{"formula": "ordered Hf0.2Zr0.8Se2", "sg": "C2/m, #12", "case": "2D form, number of layers: 2", "xc": "HSE06+D3", "average nearest-neighbor distance ⟨d_NN⟩ [Å]": 2.676, "geometric thickness (center to center of the outermost atoms) [Å]": 9.456, "mean interlayer spacing ⟨d⟩ [Å]": 6.318}
{"formula": "Ti2HgBr4", "sg": "C2/m, #12", "case": "(010) facet, t_film = 6.9 Å", "xc": "GGA-PBEsol", "average nearest-neighbor distance ⟨d_NN⟩ [Å]": 2.636, "vertical distance between the film's topmost and bottommost nuclei [Å]": 6.122, "shortest nearest-neighbor distance [Å]": 2.447}
{"formula": "Ti2GaC MAX phase", "sg": "P63/mmc, #194", "case": "(11-20) facet, t_film = 7.6 Å", "xc": "r2SCAN meta-GGA", "average nearest-neighbor distance ⟨d_NN⟩ [Å]": 2.207, "vertical distance between the film's topmost and bottommost nuclei [Å]": 6.010, "shortest nearest-neighbor distance [Å]": 2.007}
{"formula": "InCu3O2", "sg": "Cmce", "case": "(110) surface, 11.4 Å film", "xc": "r2SCAN meta-GGA", "average nearest-neighbor distance ⟨d_NN⟩ [Å]": 1.938, "vertical distance between the film's topmost and bottommost nuclei [Å]": 9.208, "shortest nearest-neighbor distance [Å]": 1.823}
{"formula": "AuCu5", "sg": "Cmmm", "case": "(010) surface, 11.0 Å film", "xc": "r2SCAN meta-GGA", "average nearest-neighbor distance ⟨d_NN⟩ [Å]": 2.572, "vertical distance between the film's topmost and bottommost nuclei [Å]": 9.219, "shortest nearest-neighbor distance [Å]": 2.512}
{"formula": "Eu2PBr", "sg": "R-3m, #166", "case": "(11-20) facet, t_film = 8.4 Å", "xc": "GGA-PBEsol", "average nearest-neighbor distance ⟨d_NN⟩ [Å]": 2.856, "vertical distance between the film's topmost and bottommost nuclei [Å]": 6.278, "shortest nearest-neighbor distance [Å]": 2.799}
{"formula": "CaYCu2Ga4", "sg": "Amm2, #38", "case": "(110) facet, t_film = 7.1 Å", "xc": "r2SCAN meta-GGA", "average nearest-neighbor distance ⟨d_NN⟩ [Å]": 2.555, "vertical distance between the film's topmost and bottommost nuclei [Å]": 6.713, "shortest nearest-neighbor distance [Å]": 2.434}
{"formula": "Hf3NbAl2C2", "sg": "P3m1, #156", "case": "(11-20) facet, t_film = 8.0 Å", "xc": "r2SCAN meta-GGA", "average nearest-neighbor distance ⟨d_NN⟩ [Å]": 2.300, "vertical distance between the film's topmost and bottommost nuclei [Å]": 6.540, "shortest nearest-neighbor distance [Å]": 2.057}
{"formula": "WAgCu", "sg": "I4mm, #107", "case": "(110) facet, t_film = 13.5 Å", "xc": "r2SCAN meta-GGA", "average nearest-neighbor distance ⟨d_NN⟩ [Å]": 2.613, "vertical distance between the film's topmost and bottommost nuclei [Å]": 11.85, "shortest nearest-neighbor distance [Å]": 2.523}
{"formula": "MgCo4Ge6", "sg": "I-42m", "case": "(001) surface, 4.3 Å film", "xc": "r2SCAN meta-GGA", "average nearest-neighbor distance ⟨d_NN⟩ [Å]": 2.392, "vertical distance between the film's topmost and bottommost nuclei [Å]": 3.708, "shortest nearest-neighbor distance [Å]": 2.312}
{"formula": "GdP5", "sg": "P21/m, #11", "case": "(001) facet, t_film = 5.2 Å", "xc": "GGA-PBEsol", "average nearest-neighbor distance ⟨d_NN⟩ [Å]": 2.264}
{"formula": "ruthenium monoboride", "sg": "P63/mmc, #194", "case": "(10-10) facet, t_film = 4.9 Å", "xc": "r2SCAN meta-GGA", "average nearest-neighbor distance ⟨d_NN⟩ [Å]": 2.108, "vertical distance between the film's topmost and bottommost nuclei [Å]": 3.667, "shortest nearest-neighbor distance [Å]": 2.103}